formula; space group; case; theory; calculated surface electronic gap [eV]
C₆H₁₂Cl₂GeSe₂(110) slab; #36; terminated by Cl over Cl, Ge, H, CH₂, 2 H, H, C, CSe and H; r2SCAN+rVV10; 2.67
valentinite (diantimony trioxide); -; (010) face, terminated by O over Sb; r2SCAN meta-GGA; 2.55
Gd₂IrO₆(120) slab; #19; terminated by a half-occupied layer of O over a half-occupied layer of O, O, IrO, O, Gd₂IrO₇ and Gd; r2SCAN meta-GGA; 0.52
Ca₂GaRuO₆(101̄) slab; #14; terminated by a half-occupied layer of O over a half-occupied layer of O and O; r2SCAN meta-GGA; 0.31
SrAlO(BO₃); #56; (110) face, terminated by O over O and Al; r2SCAN meta-GGA; 4.45
Rb2AgCl3; Pnma; (101) surface, ending in Ag over 2 Cl; r2SCAN+rVV10; 3.22
Ca₃InN₃(010) slab; #63; terminated by Ca over Ca₂N₃; r2SCAN meta-GGA; 0.42
cadmium formate dihydrate(010) slab; #14; terminated by HO over O; r2SCAN+rVV10; 4.78
α-Y₂TiO₅(001) slab; -; terminated by YO over O; r2SCAN meta-GGA; 3.15
SnSb₂Te₄(101̄4) slab; #166; terminated by Te over Sb; r2SCAN+rVV10; 0.34
RbMgCl3; P63/mmc; (10-10) surface, ending in half a plane of Rb2Cl2 over 2 Cl; r2SCAN+rVV10; 5.64
C₂₂H₁₈CuN₁₀O₁₄S₄(101̄) slab; #2; terminated by 2 H (out of OH₂) over S, C, O (out of OH₂) and C; r2SCAN+rVV10; 1.51
Li2MgBr4; Cmmm; (010) surface, ending in half a plane of MgBr2 over Br; r2SCAN meta-GGA; 5.41
Cd₂OSe(101) slab; #122; terminated by a half-occupied layer of Cd over Se; r2SCAN meta-GGA; 0.29
Mo₂NCl₇(101̄) slab; #2; terminated by a half-occupied layer of N over 2 Cl, 2 Cl, MoCl₂, Mo, 2 Cl, Mo, MoCl₂, 2 Cl, 2 Cl, 2 N, 2 Cl, 2 Cl, MoCl₂ and Mo; r2SCAN+U+rVV10; 0.85
Sr₄Te₃Se(121) slab; #13; terminated by Sr₄Te₃Se over Sr₄Te₃Se; r2SCAN+rVV10; 2.12